* low-cristobalite SiO2(101) carrying 4.9 single (Q³) SiOH groups per 100 Å², reaction O-AlMe(OiPr)* + NH2 → O-Al(OiPr)(CH2)* + NH3 (hydrogen abstraction by a radical; following O-H* + AlMe2(OiPr) → O-AlMe(OiPr)* + CH4; the grafted Al is bonded to one O and one OH of the surface), 1.63 nm² cell: r²SCAN+rVV10 (remark: not checked against measurements) adsorption energy E_ads of the reactant (negative = exothermic) -0.82 eV
* amorphous GeS2, reaction S-S + NH3 → S-NH2 + H-S of one molecule with one S-S bond, at one 2.05 Å bond picked for a low transition state and for a low product, with the attacked S bonded to 1 S and 1 Ge, and the leaving S to 1 S and 1 Ge at an angle of 104° to the bond: PBE0-D3(BJ) on r²SCAN+rVV10 geometries (remark: the same calculation in r2SCAN+rVV10 missed its lab check on reaction energies; a learned potential made the glass; other bonds change too) net reaction energy E_rxn (reference: molecule in vacuum and empty glass matrix, negative values favorable) -0.48 eV
* gas-phase abstraction MoH2(EtCp)2 + CH3 → MoH2(cyclo[C(CH2CH2)CHCHCHCH])(EtCp) + CH4: ωB97M-V//ωB97X-D3(BJ) ratio of the Eckart tunneling-corrected to the uncorrected rate constant for the highest TS at 100 °C 16, ratio of the Eckart tunneling-corrected to the uncorrected rate constant for the highest TS at 200 °C 4.8, ratio of the Eckart tunneling-corrected to the uncorrected rate constant for the highest TS at 300 °C 2.8, ratio of the Eckart tunneling-corrected to the uncorrected rate constant for the highest TS at 400 °C 2.1
* amorphous indium-zinc oxide (1:1 In:Zn), H atom (of a hydroxyl; nearest O at 1.013 and 1.52 Å; its O has In at 2.08 Å (which has 5 O), In at 2.32 Å (6 O), In at 2.39 Å (6 O)) at interstitial H (charge +1; as a hydroxyl; nearest metals Zn at 2.5 Å, In at 2.6 Å, In at 2.6 Å, In at 2.7 Å and In at 3.1 Å): LAK on r²SCAN geometries (remark: such values missed their lab check, which had only other elements; a learned potential made the glass; includes a lasting rearrangement of the glass) electric quadrupole coupling constant C_Q of the ²H nucleus 0.155 MHz, EFG asymmetry parameter η 0.11
* amorphous In-Ga-Zn oxide (In:Ga:Zn = 2:1:3), O atom (bonded to 1 Ga and 3 Zn at 1.84 to 2.20 Å), defect-free, quenched sample 5: LAK on r²SCAN geometries (remark: such values missed their lab check; a learned potential made the glass; the sign means little, as η is near 1) electric quadrupole coupling constant C_Q of the O-17 nucleus -1.63 MHz
* monoclinic HfO2(-111) hydroxylated to 2.3 bridged and 2.3 terminal OH groups/nm², C atom (in C8H10O2Ru; bonded to 3 C and Ru; one of 2 alike) of the adsorbed product of the step Ru(dmbd)(CO)3 → Ru(dmbd)(CO)2* + CO (dmbd = 2,3-dimethylbutadiene), coverage 0.76 per nm²: r²SCAN on r²SCAN+rVV10 geometries (remark: the product may have lower forms) atoms-in-molecules (AIM) charge on C in the ground state -0.10 e, q_Bader(C) with the core hole (hole charge included) -1.19 e, core-hole-induced increase in the adsorbate's Bader electron count (overestimates CT) 0.12
* BP (F-43m) with 6.25% of the B atoms replaced by Ge (2.7×10²¹ cm⁻³), periodic array of neutral dopants, at the undoped r2SCAN lattice, no spin-orbit coupling: LAK on r²SCAN geometries (remark: not checked against measurements) electron Fermi energy (E_F − E_c) with the donors replaced by host atoms and their electrons compensated by jellium 0.462 eV
* Al(C2H5)3_ad on the CoAl(110) facet terminated by both Al and Co and already bearing Cl adatoms at an areal density of 4.4 nm⁻², 0.91 nm² cell: rev-vdW-DF2 (remark: the layer rearranges into a higher form than its reference, and a lower one may exist; an adsorbed state may be short-lived; it may split as it lands) nearest surface Co distance from adsorbate Al 2.44 Å, shortest Al-Al bond length at the adsorbate/surface interface 2.91 Å, nearest surface Co distance from adsorbate C 2.10 Å, length of the longest Al-C bond within the adsorbed species 2.46 Å, Al–H bond distance in the adsorbate 1.96 Å, longest C–C bond in the adsorbed species 1.54 Å
* p(2×2)-O on Ir(111) at a quarter monolayer in fcc hollows, band of the bend of CH bonded to two C and Ru (mixed with the C-C stretch of CH bonded to two C and Ru; the 4th highest in wavenumber of 6 such; 6 modes per cell) at the reacting site after the step Ru(EtCp)2 → C14H17Ru* + H* (Ru(EtCp)2 dissociates at a C-H bond of an ethyl's CH3), 1.0 nm² cell: r²SCAN+rVV10 (remark: not checked against measurements; the product may have lower forms) IR band intensity per simulation cell (electric field along the surface normal) 2.9 km/mol
* the aqueous oxidation of the Si-H bond of SiH2(GeH3)-H (a cluster model of SiGe) by H2O2 with HCl, 3 further explicit waters, etchant at 1 mol/L, its parts already together, one-step oxidation: r²SCAN-D4/SMD//B3LYP-D4 (remark: this method missed its lab check) ΔG of the reactant complex vs. separated reactants (25 °C) 30.4 kJ/mol, ΔG‡ relative to separated reactants for Si-O bond formation, H-O bond formation, Si-H bond breaking, O-O bond breaking and H transfer, 25 °C 86.1 kJ/mol, Gibbs free energy change from the separated reactants to the product complex at 25 °C -402.3 kJ/mol
* amorphous In-Ga oxide (In:Ga = 3:1), In atom (bonded to 5 O; 3.37 Å from the defect) at interstitial H (charge +1; as a hydroxyl; nearest metals Ga at 2.4 Å, In at 2.6 Å, In at 2.7 Å, In at 2.8 Å and In at 3.1 Å): HSE06 on r²SCAN geometries (remark: such values missed their lab check, which had only other elements; a learned potential made the glass) ¹¹⁵In NQCC (C_Q) -374 MHz
* the reaction RhCl(CO)2* → RhCl(CO)* + CO* on Al/Rh-terminated RhAl(110) precovered with 5.9 CH3 per nm², 1.01 nm² cell: RPBE//rev-vdW-DF2 transition-state destabilisation relative to the clean surface, both energies referenced to the gas (positive = less stable) 1.36 eV
* aqueous equilibrium [Cd(C6H4O2)(H2O)3] + C6H4O2²⁻ ⇌ [Cd(C6H4O2)2(H2O)2]²⁻ + H2O, ligand, in any protonation state: catecholate: ωB97M-V/C-PCM//B3LYP-D4 with no outer waters (remark: the same calculation in ωB97M-V/SMD missed its lab check) log10 K_assoc at T = 25 °C 22.4
* rocksalt magnesia, boron-boron pair (B_Mg–B_Mg), charge -1, spin 1/2, about C2v symmetry, nucleus: Mg with 6 O at 2.05 to 2.20 Å, 2.7 Å from the atom with the most spin, mean of 4 alike: HSE06 hybrid DFT (remark: the isotropic part lacks core polarization) isotropic HFCC of magnesium-25 0.93 MHz, anisotropic ²⁵Mg hyperfine coupling constant b (A∥ = a + 2b) -0.12 MHz
* α-aluminium oxide, fluorine-calcium pair (F_O–Ca_Al), charge 0: r2SCAN meta-GGA 2-atom average of the Al net atomic charge (Bader) at 2.4 Å from the defect center 2.50 e, 2-atom average of the O net atomic charge (Bader) at 2.4 Å from the defect center -1.64 e, 2-atom average of the O net atomic charge (Bader) at 2.6 Å from the defect center -1.65 e, q_Bader(Al) for one atom 2.6 Å from the defect center 2.51 e, q_Bader(O) for one atom 2.7 Å from the defect center -1.62 e, q_Bader(O) for one atom 2.8 Å from the defect center -1.68 e
* interstitial hydrogen in amorphous indium hafnium zinc oxide (In:Hf:Zn = 3:1:2), 145-atom sample no. 3, Fermi level at the conduction band minimum, against ½H2: HISS (remark: a learned potential made the glass; not checked against measurements; includes a lasting rearrangement of the glass) E_form at the most stable site (OH beside 2 trapped e⁻, q = -1) -0.65 eV
* unfunctionalized ZrN(100), ordered monolayer of the amine C12H27N (R-NH2 → RNH2*, R = dodecyl), 3.18 molecules per nm², 1 per cell: optB88-vdW on rev-vdW-DF2 geometries (remark: not checked against measurements) average reaction energy per adsorbate (uncoated surface and gas as reference, negative = favourable) -2.38 eV
* non-crystalline In–Ga–Zn oxide with [In]:[Ga]:[Zn] = 1:4:1, 12 Zn atoms, defect-free, quenched sample 7: LAK on r²SCAN geometries (remark: such values missed their lab check; a learned potential made the glass) mean absolute ⁶⁷Zn quadrupolar coupling constant C_Q over all sites 24.0 MHz, average absolute ⁶⁷Zn NQCC (C_Q) across the 7 sites bonded to 4 O atoms 28.6 MHz, average absolute ⁶⁷Zn NQCC (C_Q) across the 5 sites bonded to 5 O atoms 17.4 MHz
* w-Al0.75Sc0.25N:(Hf,C) with Hf substituting 2.08% of cations and C substituting 2.08% of anions, stress-free, one quasi-random Al35Sc12HfCN47 cell, uniform polarization reversal through the layered hexagonal structure: r²SCAN+rVV10 volume per cation site at the transition state 21.62 Å³, (c/a)_TS 1.292, calculated band gap (at the transition state) 2.1 eV
* non-crystalline In–Ga–Zn oxide with [In]:[Ga]:[Zn] = 1:3:6, Ga atom (bonded to 4 O; 3.96 Å from the defect) at an O vacancy with one H 4.2 Å away (charge -1; as H on metal; the missing O was bonded to 1 Ga and 3 Zn; the metals nearest to the vacant site are Zn at 1.4 Å, Zn at 1.4 Å, Zn at 1.6 Å, Zn at 3.4 Å and Zn at 3.4 Å): LAK on r²SCAN geometries (remark: such values missed their lab check; a learned potential made the glass; metals trap two of the electrons, and in HSE06 such forms are almost never as stable as charge +1) NQCC C_Q for Ga-71 -20.9 MHz
* reaction Ni(CO)4* → Ni(CO)3* + CO* on Ni-terminated δ-Ni2Si(100) (axes b < a < c) precovered with 7.6 H per nm², 1.05 nm² cell: r²SCAN+rVV10//rev-vdW-DF2 (remark: the same calculation in rev-vdW-DF2 missed its lab check on clean surfaces' barriers; the barrier may be too high, as the path starts above the reactants' lowest state; the layer rearranges into a higher form than its reference, and a lower one may exist) transition-state level on the energy profile, with the gas-phase reactant as zero -1.59 eV
* the reaction NH3* → NH2* + H* on Rh(211) precovered with 1.7 (MeCp) per nm², 1.78 nm² cell: rev-vdW-DF2 (remark: this method missed its lab check on clean surfaces' barriers; the layer has a lower arrangement that the search missed; any barrier to entering the layer is left out) transition-state level on the energy profile, with the gas-phase reactant as zero -0.03 eV
* amorphous gallium-zinc oxide (1:5 Ga:Zn), Zn atom (bonded to 4 O; 3.84 Å from the defect) (the higher in coupling of 2 such) at an O vacancy holding one H (charge -1; as H on metal; the missing O was bonded to 1 Ga and 2 Zn; nearest metals Ga at 1.5 Å, Zn at 1.5 Å, Zn at 1.9 Å, Zn at 3.1 Å and Zn at 3.2 Å): r2SCAN meta-GGA (remark: such values missed their lab check; a learned potential made the glass; it may ionize in a larger cell; metals trap two of the electrons, and in HSE06 such forms are almost never as stable as charge +1) ⁶⁷Zn NQCC (C_Q) 31.5 MHz, EFG asymmetry parameter η 0.47
* non-crystalline In–Ga–Zn oxide with [In]:[Ga]:[Zn] = 3:1:2, hydroxyl's O at interstitial H (charge +1): r²SCAN with a full core hole (remark: such values missed their lab check; a learned potential made the glass; some sites aren't minima in HSE06; some sites include a lasting rearrangement of the glass) spread (1 s.d.) of the shift in the centre of gravity of the O K-edge absorption among 29 sites 0.23 eV, O K-edge XAS centroid shift versus the same atom in the defect-free cell, averaged over 3 sites with 2 In neighbours 1.01 eV, defect-induced shift of the O K-edge XANES centroid for the same atom (mean of the 9 sites with 2 In + 1 Zn coordination) 0.94 eV, O K-edge XAS centroid shift versus the same atom in the defect-free cell, averaged over 6 sites with 3 In neighbours 0.97 eV